First-principles data

At the rev-vdW-DF2 level, SiN(C(CH3)(NCH3))(CH3) adsorbed on Co(0001) shows a nearest surface Co distance from adsorbate N of 2.03 angstrom, a nearest surface Co distance from adsorbate Si of 2.17 angstrom, a longest carbon-nitrogen bond length in the adsorbate of 1.47 angstrom, a d_C–C of the adsorbed species of 1.50 angstrom and a N-Si bond length of the adsorbed species of 1.76 angstrom.